Computed values

Compound & Space group & System & Functional & Average lateral strain [%] \\
\hline
trigonal CdMgSSe & #156 & uniaxial strain ε = +2.4% along [11-20] & DFT-PBEsol & -0.902 \\
Ni3Cu2Al5 & P4/mmm & +3% uniaxial strain along [110] & DFT-PBE & -0.942 \\
θ-TaN & - & uniaxial strain ε = +2.4% along [0001] & DFT-PBE & -0.385 \\
trigonal titanium niobium molybdenum nitride (Ti$_2$NbMoN$_4$) & #156 & uniaxial strain ε = +1% along [1-100] & DFT-PBE & -0.263 \\
trigonal Pb$_3$S$_2$Se & #164 & uniaxial strain ε = +0.75% along [0001] & DFT-PBEsol & -0.259 \\
tetragonal Zr$_4$CN$_2$ & #139 & uniaxial strain ε = +3% along [110] & DFT-PBEsol & -0.917 \\
trigonal ZrHf$_2$CN$_2$ & #164 & uniaxial strain ε = +1% along [0001] & DFT-PBEsol & -0.252 \\
hexagonal SrKCO$_3$F & #187 & uniaxial strain ε = +1.5% along [0001] & DFT-PBEsol & -0.215 \\
NbWTe4 & P-6m2 & uniaxial strain ∥ [1-100]: +1% & rev-vdW-DF2 & -0.254 \\
trigonal HgCdSSe & #156 & uniaxial strain ε = -0.8% along [0001] & DFT-PBEsol & 0.257 \\
tetragonal ordered Sn$_{0.2}$Si$_{0.3}$Ge$_{0.5}$ & #119 & uniaxial strain ε = -1.6% along [110] & DFT-PBEsol & 0.480 \\
rhombohedral lithium tantalum niobium oxide (Li$_2$TaNbO$_6$) & #146 & uniaxial strain ε = -1.2% along [11-20] & DFT-PBEsol & 0.267 \\